We ran DFT (PBEsol) on WVRh6 in P-6m2 and found that its single-crystal elastic constant C33 is 583.3 GPa, its single-crystal elastic constant C44 is 133.9 GPa, its ν (Hill average) is 0.280, its vL (polycrystal) is 6.279 km/s, its polycrystalline transverse sound velocity is 3.473 km/s and its Debye temperature (elastic) is 483.2 K.